Cu3AsSe2S2 in C2; r²SCAN; shear modulus μ: 30 GPa; modulus of elasticity: 80 GPa
Hf3GaC2 in P63/mmc; r²SCAN; shear modulus μ: 130 GPa; modulus of elasticity: 310 GPa
SnSiO3 in P2/c; r²SCAN; shear modulus μ: 34 GPa; modulus of elasticity: 81 GPa
PdAg$_{24}$Sn$_{7}$ in Imm2, #44; r²SCAN; shear modulus μ: 27 GPa; modulus of elasticity: 73 GPa
NaSnO(AsO$_{4}$) in C2/c, #15; r2SCAN+rVV10; shear modulus μ: 43 GPa; modulus of elasticity: 112 GPa
Zr$_{7}$Pd$_{3}$ in P4/mmm, #123; r²SCAN; shear modulus μ: 49 GPa; modulus of elasticity: 130 GPa
PrPt5 in P6/mmm; r²SCAN; shear modulus μ: 79 GPa; modulus of elasticity: 208 GPa
Ca$_{3}$Pt$_{2}$Al in Fd$\bar{3}$m, #227; r²SCAN; shear modulus μ: 34 GPa; modulus of elasticity: 87 GPa
Zr$_{2}$SiAs$_{3}$ in P$\bar{4}$m2, #115; GGA-PBEsol; shear modulus μ: 67 GPa; modulus of elasticity: 170 GPa
LaCuTeS in P2$_{1}$/c, #14; r²SCAN; shear modulus μ: 34 GPa; modulus of elasticity: 88 GPa
Lu3Pt4 in R-3; r²SCAN; shear modulus μ: 35 GPa; modulus of elasticity: 98 GPa
TiSnO4 in Cmmm; r2SCAN+rVV10; shear modulus μ: 108 GPa; modulus of elasticity: 279 GPa
Y3Ga3Si in Imm2; r²SCAN; shear modulus μ: 59 GPa; modulus of elasticity: 142 GPa
Fe(CH$_{6}$N$_{4}$S)$_{2}$(SCN)$_{2}$ in P$\bar{1}$, #2; r2SCAN+rVV10; shear modulus μ: 10 GPa; modulus of elasticity: 27 GPa
TlErTe$_{2}$ in R$\bar{3}$m, #166; r2SCAN+rVV10; shear modulus μ: 23 GPa; modulus of elasticity: 57 GPa
Zr$_{2}$ZnN in P6$_{3}$/mmc, #194; r²SCAN; shear modulus μ: 80 GPa; modulus of elasticity: 201 GPa
Ti$_{4}$AlN$_{2}$ in Cmcm, #63; r²SCAN; shear modulus μ: 120 GPa; modulus of elasticity: 295 GPa
Ba$_{6}$SrZr(BO$_{3}$)$_{6}$ in R$\bar{3}$, #148; r²SCAN; shear modulus μ: 35 GPa; modulus of elasticity: 89 GPa
La$_{2}$NI$_{2}$ in R$\bar{3}$m, #166; r2SCAN+rVV10; shear modulus μ: 18 GPa; modulus of elasticity: 46 GPa
Zr$_{2}$InN MAX phase; r²SCAN; shear modulus μ: 86 GPa; modulus of elasticity: 216 GPa
Sc10Ge3Sb3 in P-62m; r²SCAN; shear modulus μ: 58 GPa; modulus of elasticity: 142 GPa
Y$_{7}$Cu$_{16}$NbO$_{32}$ in C2, #5; r2SCAN+U; shear modulus μ: 71 GPa; modulus of elasticity: 189 GPa
Li$_{2}$Zn$_{2}$Mo$_{3}$O$_{12}$ in Pnma, #62; r2SCAN+U; shear modulus μ: 32 GPa; modulus of elasticity: 82 GPa
Ca$_{3}$Bi$_{2}$O in Cmcm, #63; r²SCAN; shear modulus μ: 25 GPa; modulus of elasticity: 62 GPa
gadolinia in Ia$\bar{3}$, #206; r²SCAN; shear modulus μ: 59 GPa; modulus of elasticity: 155 GPa; vs lab value: shear modulus 55 GPa (cubic, 293 K), Young's modulus 124 GPa (293 K)
Y$_{2}$ZrN in Immm, #71; r2SCAN+rVV10; shear modulus μ: 31 GPa; modulus of elasticity: 82 GPa
Hf$_{3}$C$_{2}$ in Fddd, #70; r2SCAN+rVV10; shear modulus μ: 128 GPa; modulus of elasticity: 312 GPa
Nb$_{2}$CAs MAX phase; r²SCAN; shear modulus μ: 130 GPa; modulus of elasticity: 325 GPa
BaAu$_{2}$SiSe$_{4}$ in C222$_{1}$, #20; r2SCAN+rVV10; shear modulus μ: 13 GPa; modulus of elasticity: 35 GPa
tricalcium uranate in P2$_{1}$/c, #14; r²SCAN; shear modulus μ: 53 GPa; modulus of elasticity: 137 GPa
Sr$_{6}$YAl(BO$_{3}$)$_{6}$ in R$\bar{3}$, #148; r²SCAN; shear modulus μ: 50 GPa; modulus of elasticity: 128 GPa
Pd$_{16}$ZnSi$_{15}$ in Cm, #8; r²SCAN; shear modulus μ: 64 GPa; modulus of elasticity: 169 GPa